crystal	system	theory	result
an isolated pair of neutral Ne and V atoms	lowest electronic state found, spin-unrestricted	scalar-relativistic r²SCAN	expectation value of S² (0.125 Å apart) 3.75; expectation value of S² (0.15 Å apart) 3.75; expectation value of S² (0.2 Å apart) 0.75; expectation value of S² (0.25 Å apart) 0.76; expectation value of S² (0.3 Å apart) 0.76; expectation value of S² (0.35 Å apart) 0.76
pair of neutral Mo and Cd atoms in vacuum	spin-polarized (unrestricted), lowest state found	scalar-relativistic r²SCAN	expectation value of S² (1.4 Å apart) 6.01; expectation value of S² (1.5 Å apart) 6.16; expectation value of S² (1.6 Å apart) 6.14; expectation value of S² (1.8 Å apart) 12.01; expectation value of S² (2 Å apart) 12.01; expectation value of S² (2.2 Å apart) 12.01
pair of neutral Fe and Ru atoms in vacuum	spin-polarized (unrestricted), lowest state found	scalar-relativistic r²SCAN	expectation value of S² (0.25 Å apart) 2.00; expectation value of S² (0.3 Å apart) 0.00; expectation value of S² (0.35 Å apart) 0.00; expectation value of S² (0.4 Å apart) 2.01; expectation value of S² (0.45 Å apart) 2.03; expectation value of S² (0.5 Å apart) 2.01
pair of neutral Cs and Bi atoms in vacuum	spin-polarized (unrestricted), lowest state found	scalar-relativistic r²SCAN	expectation value of S² (1.5 Å apart) 0.00; expectation value of S² (1.6 Å apart) 0.00; expectation value of S² (1.8 Å apart) 0.00; expectation value of S² (2 Å apart) 0.00; expectation value of S² (2.2 Å apart) 0.00; expectation value of S² (2.4 Å apart) 0.00
an isolated pair of neutral Cs and Os atoms	lowest electronic state found, spin-unrestricted	scalar-relativistic r²SCAN	expectation value of S² (1.5 Å apart) 0.76; expectation value of S² (1.6 Å apart) 0.75; expectation value of S² (1.8 Å apart) 0.75; expectation value of S² (2 Å apart) 0.76; expectation value of S² (2.2 Å apart) 3.81; expectation value of S² (2.4 Å apart) 3.81
pair of neutral Ca and Tc atoms in vacuum	spin-polarized (unrestricted), lowest state found	scalar-relativistic r²SCAN	expectation value of S² (1.2 Å apart) 0.75; expectation value of S² (1.3 Å apart) 0.75; expectation value of S² (1.4 Å apart) 0.75; expectation value of S² (1.5 Å apart) 0.75; expectation value of S² (1.6 Å apart) 0.76; expectation value of S² (1.8 Å apart) 3.82
an isolated pair of neutral Ar and Cs atoms	lowest electronic state found, spin-unrestricted	scalar-relativistic r²SCAN	expectation value of S² (0.25 Å apart) 0.79; expectation value of S² (0.3 Å apart) 4.02; expectation value of S² (0.35 Å apart) 0.75; expectation value of S² (0.4 Å apart) 0.75; expectation value of S² (0.45 Å apart) 0.76; expectation value of S² (0.5 Å apart) 0.76
pair of neutral P and Se atoms in vacuum	spin-polarized (unrestricted), lowest state found	scalar-relativistic r²SCAN	expectation value of S² (1.1 Å apart) 0.76; expectation value of S² (1.2 Å apart) 0.76; expectation value of S² (1.3 Å apart) 0.76; expectation value of S² (1.4 Å apart) 0.76; expectation value of S² (1.5 Å apart) 0.76; expectation value of S² (1.6 Å apart) 0.76
pair of neutral Cs and Au atoms in vacuum	spin-polarized (unrestricted), lowest state found	scalar-relativistic r²SCAN	expectation value of S² (0.9 Å apart) 0.00; expectation value of S² (1 Å apart) 0.00; expectation value of S² (1.1 Å apart) 0.00; expectation value of S² (1.2 Å apart) 0.00; expectation value of S² (1.3 Å apart) 0.00; expectation value of S² (1.4 Å apart) 0.00
pair of neutral In and Lu atoms in vacuum	spin-polarized (unrestricted), lowest state found	scalar-relativistic r²SCAN	expectation value of S² (1.5 Å apart) 2.02; expectation value of S² (1.6 Å apart) 2.02; expectation value of S² (1.8 Å apart) 2.02; expectation value of S² (2 Å apart) 2.09; expectation value of S² (2.2 Å apart) 2.13; expectation value of S² (2.4 Å apart) 2.14
pair of neutral Tc and Bi atoms in vacuum	spin-polarized (unrestricted), lowest state found	scalar-relativistic r²SCAN	expectation value of S² (0.9 Å apart) 0.00; expectation value of S² (1 Å apart) 2.01; expectation value of S² (1.1 Å apart) 2.01; expectation value of S² (1.2 Å apart) 2.01; expectation value of S² (1.3 Å apart) 0.00; expectation value of S² (1.4 Å apart) 0.00
pair of neutral Se and Kr atoms in vacuum	spin-polarized (unrestricted), lowest state found	scalar-relativistic r²SCAN	expectation value of S² (0.3 Å apart) 2.00; expectation value of S² (0.35 Å apart) 2.00; expectation value of S² (0.4 Å apart) 2.01; expectation value of S² (0.45 Å apart) 2.01; expectation value of S² (0.5 Å apart) 2.01; expectation value of S² (0.6 Å apart) 6.01
an isolated pair of neutral S and Mo atoms	lowest electronic state found, spin-unrestricted	scalar-relativistic r²SCAN	expectation value of S² (1.1 Å apart) 0.00; expectation value of S² (1.2 Å apart) 2.01; expectation value of S² (1.3 Å apart) 2.01; expectation value of S² (1.4 Å apart) 1.00; expectation value of S² (1.5 Å apart) 1.00; expectation value of S² (1.6 Å apart) 1.01
pair of neutral S and Cl atoms in vacuum	spin-polarized (unrestricted), lowest state found	scalar-relativistic r²SCAN	expectation value of S² (0.45 Å apart) 0.75; expectation value of S² (0.5 Å apart) 0.75; expectation value of S² (0.6 Å apart) 0.75; expectation value of S² (0.7 Å apart) 3.76; expectation value of S² (0.8 Å apart) 3.76; expectation value of S² (0.9 Å apart) 0.76
pair of neutral Nb and Ta atoms in vacuum	spin-polarized (unrestricted), lowest state found	scalar-relativistic r²SCAN	expectation value of S² (1.4 Å apart) 0.00; expectation value of S² (1.5 Å apart) 0.00; expectation value of S² (1.6 Å apart) 2.00; expectation value of S² (1.8 Å apart) 2.01; expectation value of S² (2 Å apart) 1.01
pair of neutral As and I atoms in vacuum	spin-polarized (unrestricted), lowest state found	scalar-relativistic r²SCAN	expectation value of S² (1.3 Å apart) 2.01; expectation value of S² (1.4 Å apart) 2.01; expectation value of S² (1.5 Å apart) 2.01; expectation value of S² (1.6 Å apart) 2.01; expectation value of S² (1.8 Å apart) 2.01; expectation value of S² (2 Å apart) 2.01
pair of neutral Co and Tl atoms in vacuum	spin-polarized (unrestricted), lowest state found	scalar-relativistic r²SCAN	expectation value of S² (1.4 Å apart) 0.00; expectation value of S² (1.5 Å apart) 0.31; expectation value of S² (1.6 Å apart) 2.11; expectation value of S² (1.8 Å apart) 2.09; expectation value of S² (2 Å apart) 2.05; expectation value of S² (2.2 Å apart) 2.09
pair of neutral Co and Nb atoms in vacuum	spin-polarized (unrestricted), lowest state found	scalar-relativistic r²SCAN	expectation value of S² (2 Å apart) 3.26
pair of neutral Y and Bi atoms in vacuum	spin-polarized (unrestricted), lowest state found	scalar-relativistic r²SCAN	expectation value of S² (2.4 Å apart) 0.00; expectation value of S² (2.6 Å apart) 0.00
an isolated pair of neutral He and Rh atoms	lowest electronic state found, spin-unrestricted	scalar-relativistic r²SCAN	expectation value of S² (1.3 Å apart) 0.77; expectation value of S² (1.4 Å apart) 0.78; expectation value of S² (1.5 Å apart) 0.82; expectation value of S² (1.6 Å apart) 0.92; expectation value of S² (1.8 Å apart) 1.16; expectation value of S² (2 Å apart) 3.75
pair of neutral S and Te atoms in vacuum	spin-polarized (unrestricted), lowest state found	scalar-relativistic r²SCAN	expectation value of S² (0.7 Å apart) 2.01; expectation value of S² (0.8 Å apart) 2.01; expectation value of S² (0.9 Å apart) 2.01; expectation value of S² (1 Å apart) 2.01; expectation value of S² (1.1 Å apart) 2.01; expectation value of S² (1.2 Å apart) 2.01
pair of neutral Ba and Tl atoms in vacuum	spin-polarized (unrestricted), lowest state found	scalar-relativistic r²SCAN	expectation value of S² (0.9 Å apart) 3.77; expectation value of S² (1 Å apart) 1.76; expectation value of S² (1.1 Å apart) 0.76; expectation value of S² (1.2 Å apart) 0.76; expectation value of S² (1.3 Å apart) 0.76; expectation value of S² (1.4 Å apart) 0.76
pair of neutral Se and Xe atoms in vacuum	spin-polarized (unrestricted), lowest state found	scalar-relativistic r²SCAN	expectation value of S² (0.7 Å apart) 0.00; expectation value of S² (0.8 Å apart) 0.00; expectation value of S² (0.9 Å apart) 0.00; expectation value of S² (1 Å apart) 0.00; expectation value of S² (1.1 Å apart) 0.00; expectation value of S² (1.2 Å apart) 0.00
pair of neutral N and I atoms in vacuum	spin-polarized (unrestricted), lowest state found	scalar-relativistic r²SCAN	expectation value of S² (1.1 Å apart) 2.01; expectation value of S² (1.2 Å apart) 2.01; expectation value of S² (1.3 Å apart) 2.01; expectation value of S² (1.4 Å apart) 2.01; expectation value of S² (1.5 Å apart) 2.01; expectation value of S² (1.6 Å apart) 2.02
pair of neutral Nb and Au atoms in vacuum	spin-polarized (unrestricted), lowest state found	scalar-relativistic r²SCAN	expectation value of S² (0.35 Å apart) 2.00; expectation value of S² (0.4 Å apart) 2.01; expectation value of S² (0.45 Å apart) 2.01; expectation value of S² (0.5 Å apart) 6.01; expectation value of S² (0.6 Å apart) 6.01; expectation value of S² (0.7 Å apart) 6.01
pair of neutral Sc and Ga atoms in vacuum	spin-polarized (unrestricted), lowest state found	scalar-relativistic r²SCAN	expectation value of S² (0.5 Å apart) 2.01; expectation value of S² (0.6 Å apart) 6.02; expectation value of S² (0.7 Å apart) 6.02; expectation value of S² (0.8 Å apart) 6.02; expectation value of S² (0.9 Å apart) 6.02; expectation value of S² (1 Å apart) 6.02
pair of neutral F and La atoms in vacuum	spin-polarized (unrestricted), lowest state found	scalar-relativistic r²SCAN	expectation value of S² (0.6 Å apart) 2.06; expectation value of S² (0.7 Å apart) 2.22; expectation value of S² (0.8 Å apart) 0.62; expectation value of S² (0.9 Å apart) 0.77; expectation value of S² (1 Å apart) 2.00; expectation value of S² (1.1 Å apart) 2.00
pair of neutral Al and Ir atoms in vacuum	spin-polarized (unrestricted), lowest state found	scalar-relativistic r²SCAN	expectation value of S² (0.6 Å apart) 2.02; expectation value of S² (0.7 Å apart) 2.02; expectation value of S² (0.8 Å apart) 2.01; expectation value of S² (0.9 Å apart) 2.01; expectation value of S² (1 Å apart) 0.00; expectation value of S² (1.1 Å apart) 0.01
pair of neutral W and Ir atoms in vacuum	spin-polarized (unrestricted), lowest state found	scalar-relativistic r²SCAN	expectation value of S² (1.6 Å apart) 3.77; expectation value of S² (1.8 Å apart) 3.78; expectation value of S² (2 Å apart) 3.79
an isolated pair of neutral Cd and Au atoms	lowest electronic state found, spin-unrestricted	scalar-relativistic r²SCAN	expectation value of S² (1.5 Å apart) 0.76; expectation value of S² (1.6 Å apart) 0.76; expectation value of S² (1.8 Å apart) 0.76; expectation value of S² (2 Å apart) 0.76; expectation value of S² (2.2 Å apart) 0.76; expectation value of S² (2.4 Å apart) 0.76
pair of neutral I and W atoms in vacuum	spin-polarized (unrestricted), lowest state found	scalar-relativistic r²SCAN	expectation value of S² (0.4 Å apart) 0.76; expectation value of S² (0.45 Å apart) 1.09; expectation value of S² (0.5 Å apart) 1.75; expectation value of S² (0.6 Å apart) 0.75; expectation value of S² (0.7 Å apart) 0.77; expectation value of S² (0.8 Å apart) 0.76
pair of neutral F and Tc atoms in vacuum	spin-polarized (unrestricted), lowest state found	scalar-relativistic r²SCAN	expectation value of S² (0.2 Å apart) 2.00; expectation value of S² (0.25 Å apart) 2.00; expectation value of S² (0.3 Å apart) 2.00; expectation value of S² (0.35 Å apart) 2.00; expectation value of S² (0.4 Å apart) 2.01; expectation value of S² (0.45 Å apart) 2.01